Calculated properties

r2SCAN+rVV10 predicts that As replacing Se in ZnMg₂SSe₂ in Cmc2₁ (1/16 substitution) has a net spin magnetic moment per cell of 1 μ_B and a largest on-site spin moment of 0.369 μ_B. PBEsol+U predicts that Cd replacing Sc in Ni₂ScAsO₆ in R3 (1/4 substitution) has a net spin magnetic moment per cell of 1 μ_B and a largest on-site spin moment of 1.720 μ_B. DFT (PBEsol) gives Rh replacing Cu in Cu₂BaO₂ in I4₁/amd (1/12 substitution) (remark: doubtful: it relaxed to a cell whose proportions differ from the given one's by over 8%) a net spin magnetic moment per cell of 1.333 μ_B and a largest on-site spin moment of 0.661 μ_B. vdW-DF2 gives O replacing F (site 1 of 3) in ZnCuF₅ in C2/c (1/20 substitution) (remark: not the ground state) a net spin magnetic moment per cell of 4.945 μ_B and a largest on-site spin moment of 0.982 μ_B. r2SCAN+D3(BJ)-ATM predicts that Hg replacing In (site 1 of 2) in In₂Sc₃YN₆ in C2 (doped with 25% mercury) has a net spin magnetic moment per cell of 1 μ_B and a largest on-site spin moment of 0.182 μ_B. TASK predicts that Cd replacing Si in SiN₂ in Pa3̄ (1/16 substitution) has a net spin magnetic moment per cell of 2 μ_B and a largest on-site spin moment of 0.236 μ_B. DFT-LDA gives Sn substituting for Sc in a sheet of ScPS4 (1 in 6) a net spin magnetic moment per cell of 1 μ_B and a largest on-site spin moment of 0.237 μ_B. BLYP predicts that P replacing Se (site 1 of 4) in Cd₃Mg₃Se₄Te₂ in P3m1 (1/16 substitution) (remark: doubtful: the moment doesn't fit the electron count, so bands are partly filled on this k-mesh) has a net spin magnetic moment per cell of 0.556 μ_B and a largest on-site spin moment of 0.038 μ_B. r2SCAN meta-GGA gives the neutral La vacancy in Ni₂LaO₄ in I4₁/a (28-atom supercell) a net spin magnetic moment per cell of 7 μ_B and a largest on-site spin moment of 0.709 μ_B. r2SCAN+D4 predicts that Ba replacing Fr in AlLiFr₂F₆ in P3̄m1 (1/6 substitution) has a net spin magnetic moment per cell of 0.926 μ_B and a largest on-site spin moment of 0.084 μ_B. rVV10 gives Lu substituting for W in 2H-WSe2 in P63/mmc (1 in 8) (remark: doubtful) a net spin magnetic moment per cell of 0.936 μ_B. HSE12s predicts that neutral Sn on the S site (site 1 of 5) in SnMo₃S₅Se₃ in P3m1 (36-atom supercell) (remark: doubtful) has a net spin magnetic moment per cell of 0.222 μ_B and a largest on-site spin moment of 0.092 μ_B.